DFT results

DFT-PBEsol predicts that PbZnMg (space group P6_3/mmc, No. 194) has a DOS within ~0.2 eV of E_F of 0.392 states/eV per atom, an elastic constant C11 of 54.98 GPa, an elastic constant C12 of 61.65 GPa, an elastic constant C13 of 32.17 GPa, an elastic constant C33 of 74.02 GPa and an elastic constant C44 of 5.97 GPa.
DFT (r2SCAN) gives HfMnAu6 (space group C2/m) (+3.6% uniaxial strain along [010]) a DOS within ~0.2 eV of E_F of 0.360 states/eV per atom, a DOS spin polarization near E_F of -8.34 %, a maximum local spin moment of 4.434 μB, an E_strained − E_unstrained of 4.237 meV atom⁻¹ and a stress along the uniaxial loading direction (positive for tension) of 2.364 GPa.
LAK predicts that V2AlC MAX phase (space group P63/mmc) has a DOS within ~0.2 eV of E_F of 0.526 states/eV per atom.
DFT (LDA) predicts that Zr4Si2CN (space group P-3m1, No. 164) (fixed Ti4Si2CN cell) has a DOS within ~0.2 eV of E_F of 0.298 states/eV per atom.
r2SCAN+rVV10+SOC gives YScCTe (space group P63mc) (on the lattice of YScCSe) a DOS within ~0.2 eV of E_F of 0.141 states/eV per atom.
WC predicts that quaternary Heusler CoFeCrGe has a DOS within ~0.2 eV of E_F of 0.733 states/eV per atom, a Fermi velocity averaged over the Fermi surface of 1.416 10⁵ m/s, a DOS spin polarization near E_F of 97.99 % and a maximum local spin moment of 1.653 μB.
hybrid DFT (HSE06) predicts that Sc3Al5 (space group Cmmm, No. 65) has a DOS within ~0.2 eV of E_F of 0.387 states/eV per atom, a Hill-averaged shear modulus G_H of 59.19 GPa, a Hill Young's modulus E_H of 143.8 GPa, a Hill-averaged Poisson ratio of 0.215, an aggregate compressional wave velocity V_P of 7.346 km s⁻¹ and an isotropic aggregate V_S of 4.426 km s⁻¹.
DFT (LDA) gives SnMg3Ag2Zr2 (space group Fmmm, No. 69) (fixed Zr2Ag2In3Sn cell) a DOS within ~0.2 eV of E_F of 0.662 states/eV per atom.
DFT (LDA) predicts that RuFeZn4 (space group Pmmm) has a DOS within ~0.2 eV of E_F of 0.549 states/eV per atom, a DOS spin polarization near E_F of -27.66 %, a maximum local spin moment of 1.847 μB and an orbital magnetic moment μ_L of the most magnetic species of 0.074 μB.
DFT (r2SCAN) predicts that Ga3Cd (space group Cmmm, No. 65) ([010] axis strained uniaxially by -2%) has a DOS within ~0.2 eV of E_F of 0.321 states/eV per atom and a stress along the uniaxial loading direction (positive for tension) of -0.759 GPa.
OFR2 gives Sc4O3 (space group I4/mmm, No. 139) (fixed Y4O3 cell) a DOS within ~0.2 eV of E_F of 0.799 states/eV per atom.
HSE03+SOC predicts that Nb3S2 (space group I4/mmm, No. 139) has a DOS within ~0.2 eV of E_F of 0.404 states/eV per atom.